Simulation summary

compound; space group; theory; result
rhombohedral Ir2Si3Te3; No. 148; the study of doping limits (r2SCAN+rVV10, against HSE06's band edges); "E_pin(p-type) − E_VBM -0.37 eV; n-type dopability limit below the conduction-band minimum (CBM) 0.27 eV"
orthorhombic Cd2GeN4Sn; No. 31; the study of doping limits (r2SCAN, against HSE06's band edges); "E_pin(p-type) − E_VBM 1.14 eV; n-type dopability limit below the conduction-band minimum (CBM) -1.66 eV"
monoclinic AlInSSe; No. 15; the study of doping limits (r2SCAN, against HSE06's band edges); E_pin(p-type) − E_VBM 0.70 eV
orthorhombic BeLu2S4; No. 62; the study of doping limits (r2SCAN, against HSE06's band edges); "E_pin(p-type) − E_VBM 0.31 eV; n-type dopability limit below the conduction-band minimum (CBM) 0.26 eV"